Computed values

With PBE, we obtain for Li2MnNbO4 (space group Imma) (+1.5% biaxial strain in the (010) plane) a computed band gap of 0.00 eV.
With HSE06@PBE, we obtain for Y2CdP2Br2 (space group R3m) a computed band gap of 1.15 eV.
Calculations on LiH2OCl (space group Cmcm) with SCAN yield a computed band gap of 6.30 eV.
Calculations on GeBi2Sb2Te7 (space group P3m1) (+0.5% (0001) biaxial strain) with HSE06@PBE (remark: doubtful: the step to a band edge, which was taken from another method's bands, may not hold here) yield a computed band gap of 0.42 eV.
Calculations on Ge3Sn (space group P3m1) with PBE+D3(BJ) yield a computed band gap of 0.00 eV.
With PBEsol, we obtain for RuAgCu (space group Imm2) (at 3 GPa) a computed band gap of 0.00 eV.
With HSE06, we obtain for In2Al3BN6 (space group P3m1) (with the lattice vectors of Ga2Al3BN6) a computed band gap of 1.26 eV.
Calculations on WSnSe2Te2 (space group P3m1) with HSE06 yield a computed band gap of 0.00 eV.